First-principles data

PBEsol predicts that ScAl7N8 (Cm) (remark: doubtful) has a directionally averaged hole effective mass (harmonic mean) of 0.781 m0.